Computed values

Y2OsB6 (space group No. 55) / DFT (r2SCAN) (remark: metallic, and in good metals electrons carry most of the heat) / Pugh's ratio B/G 1.08 / longitudinal sound velocity 8.02 km/s / transverse wave speed c_T 5.16 km/s / average sound velocity 5.67 km/s / Debye temperature 765 K / minimum lattice thermal conductivity 2.1 W m-1 K-1
Zr2TiV (space group No. 225) / DFT (r2SCAN) / saturation magnetization 0.048 T / electron spin polarisation at ε_F -39 %
Mn2NiN (space group P63/mmc) / DFT (r2SCAN) / E_f -0.3 eV/atom
InO(OH) (space group No. 31) / DFT (r2SCAN) / Pugh's ratio B/G 1.97 / longitudinal sound velocity 6.03 km/s / transverse wave speed c_T 3.32 km/s / average sound velocity 3.70 km/s / Debye temperature 511 K / minimum lattice thermal conductivity 1.5 W m-1 K-1
C6H7NO2S (space group No. 7) / r2SCAN+rVV10 shifted to the HSE06 gap / n at 589 nm along the indicatrix axis 18° from the crystallographic c axis 1.70 / index of refraction for b-polarized light (589 nm) 1.78 / refractive index n at 36° from [100] (λ = 589 nm) 1.91
SrCu4Zn4 (space group I4/m) / DFT (r2SCAN) / real part of the dielectric function at 633 nm -13 / ε″(633 nm) 9.8
K3Sr2WO6 (space group P-1) / r2SCAN+U / saturation magnetization 0.060 T
ordered HgSe0.5S0.5 (space group No. 115) / r2SCAN+rVV10 / interband contribution to ε_2 at 0.5 eV 4.5 / interband contribution to ε_2 at 0.75 eV 4.2 / interband contribution to ε_2 at 1 eV 3.9 / interband contribution to ε_2 at 1.25 eV 3.9 / interband contribution to ε_2 at 1.5 eV 3.9 / interband contribution to ε_2 at 2 eV 4.6
HoCuGe (space group P63/mmc) / DFT (r2SCAN) / lightness (L*) 78 / a* (CIELAB colour) 3 / CIELAB yellow-blue coordinate b* 17 / C* value in CIELAB color space 17
Fr2LiCr3F12 (space group No. 166) / r2SCAN+U / hull distance 0.0 meV/atom / density 5.08 g/cm^3 / heat of formation with spin-orbit effects included -3.113 eV/atom
AuPS2 (space group Pm) / r2SCAN+rVV10 / elastic stiffness constant C46 -1.8 GPa
NaSrCuS2 (space group P2/c) / DFT (r2SCAN) / average volume of sodium atoms by Bader partitioning 9.1 Å³ / average volume of strontium atoms by Bader partitioning 19.5 Å³ / average volume of copper atoms by Bader partitioning 20.6 Å³ / average volume of sulfur atoms by Bader partitioning 34.1 Å³
SrAu6Zn (space group P4/mmm) / DFT (r2SCAN) / Sr 4d projected DOS at the Fermi level (states/eV per Sr atom) 0.44 / Au 5d projected DOS at the Fermi level (states/eV per Au atom) 0.094 / Zn 3d projected DOS at the Fermi level (states/eV per Zn atom) 0.006
SrLaAgSi3 (space group No. 69) / DFT (r2SCAN) / wavelength of the reflectance dip 690 nm / dip reflectivity R_dip 38 %
Hf2Cr3Ir (space group No. 194) / DFT (r2SCAN) / local magnetic moment on Hf -0.15 μB / local magnetic moment on Ir 0.04 μB
Sr2NiAgAs2 (space group No. 187) / DFT (r2SCAN) / saturation magnetization 0.012 T / electron spin polarisation at ε_F -49 %
HfPt5As (space group P4/mmm) / DFT (r2SCAN) / optical reflectivity R at 450 nm 62 % / optical reflectivity R at 550 nm 55 % / optical reflectivity R at 633 nm 53 % / optical reflectivity R at 650 nm 53 %
Ni2InTe3 (space group No. 164) / r2SCAN+rVV10 / Ni 3d projected DOS at the Fermi level (states/eV per Ni atom) 0.43 / In 5s projected DOS at the Fermi level (states/eV per In atom) 0.13 / In 5p projected DOS at the Fermi level (states/eV per In atom) 0.31 / Te 5s projected DOS at the Fermi level (states/eV per Te atom) 0.035 / Te 5p projected DOS at the Fermi level (states/eV per Te atom) 0.30
ScHf2Ni3 (space group No. 123) / DFT (r2SCAN) / DOS at E_F with SOC 0.62 per eV per atom / cohesive energy E_c including the spin-orbit interaction 5.39 eV/atom
SrMg3Cu2 (space group No. 191) / DFT (r2SCAN) / Pugh's ratio B/G 2.19 / longitudinal sound velocity 4.50 km/s / transverse wave speed c_T 2.40 km/s / average sound velocity 2.68 km/s / Debye temperature 285 K / minimum lattice thermal conductivity 0.66 W m-1 K-1
ScHfAl4 (space group No. 216) / DFT (r2SCAN) / E_f -0.5 eV/atom
Na3Th(CO3)4 (space group R32) / DFT (r2SCAN) / net spin magnetic moment including spin–orbit interaction 1.00 μB per formula unit
C18H38Cl4CrO4Zn2 (space group No. 2) / r2SCAN+rVV10 / slope of E_g versus pressure -90.9 meV/GPa / computed ∂E_g/∂(ln V) 1.10 eV / computed logarithmic volume derivative of the minimum direct bandgap 1.02 eV / d(log moment)/d(log volume) 0.05 / bulk modulus B 12.1 GPa
TaNi12Ge3 (space group No. 123) / DFT (r2SCAN) / lightness (L*) 82 / a* (CIELAB colour) 4 / CIELAB yellow-blue coordinate b* 6 / C* value in CIELAB color space 7